| crystal | symmetry | theory | formation energy from the elements [eV/atom] |
|---|---|---|---|
| Li4P2O7 | P21/c | DFT-r2SCAN | -2.54 |
| Pr₅O₄(TeO₃)₂Br₃ | C2/m, No. 12 | DFT-r2SCAN | -2.73 |
| YScIrPd | F-43m | DFT-r2SCAN | -0.94 |
| ZrVMn | Imma, No. 74 | DFT-r2SCAN | -0.16 |
| CaMgAg₄ | P6/mmm, No. 191 | DFT-r2SCAN | -0.15 |
| Ba3FeS5 | Pnma | r2SCAN+rVV10 | -1.82 |
| Ba3SbP | P21/c | r2SCAN+rVV10 | -1.25 |
| Hf₂ZnGa | Amm2, No. 38 | DFT-r2SCAN | -0.40 |
| Nb₂As | Pmma, No. 51 | DFT-r2SCAN | -0.64 |
| TaPd₅ | C2/m, No. 12 | DFT-r2SCAN | -0.33 |
| In₃PS₃ | Pmn2₁, No. 31 | r2SCAN+rVV10 | -0.59 |
| RbKNaH₃ | P2₁/m, No. 11 | DFT-r2SCAN | -0.26 |
| MgCu8Sn3 | P3m1 | DFT-r2SCAN | 0.02 |
| La₂Ru₂Ga₃ | P-1, No. 2 | DFT-r2SCAN | -0.57 |
| ZrTa₈Nb₂ | C2/m, No. 12 | DFT-r2SCAN | 0.05 |
| CaMgIr₄ | F-43m, No. 216 | DFT-r2SCAN | -0.37 |
| C₁₇H₁₃F₃O₂S | P-1, No. 2 | r2SCAN+rVV10 | -0.31 |
| Ni₂RhB | Cmcm, No. 63 | DFT-r2SCAN | -0.22 |
| Zr4SbN2S | P-6m2 | DFT-r2SCAN | -1.53 |
| InTe₂ | C2/m, No. 12 | r2SCAN+rVV10 | -0.27 |
| SrMgF₄ | P2₁/c, No. 14 | DFT-r2SCAN | -3.96 |
| YHf2Ga4 | I4/mmm | DFT-r2SCAN | -0.56 |
| BaCuZn | P-6m2, No. 187 | DFT-r2SCAN | -0.09 |
| In₂BiSe | I4₁/amd, No. 141 | r2SCAN+rVV10 | -0.30 |
| La₂YCo₉ | R-3m, No. 166 | DFT-r2SCAN | 0.01 |
| LaCu₂Ga | P6₃/mmc, No. 194 | DFT-r2SCAN | -0.35 |
| Pd8Bi2P | Immm | DFT-r2SCAN | -0.31 |
| Ir3B2 | Imma | DFT-r2SCAN | -0.24 |
| In₆I₅Cl | C2/m, No. 12 | r2SCAN+rVV10 | -0.54 |
| Ti₄AuIn₃ | P4/mmm, No. 123 | DFT-r2SCAN | -0.31 |
| Ca3Co4As4 | I-43m | DFT-r2SCAN | -0.66 |
| La₂Pd₄Sn₃Bi | P-4m2, No. 115 | DFT-r2SCAN | -0.81 |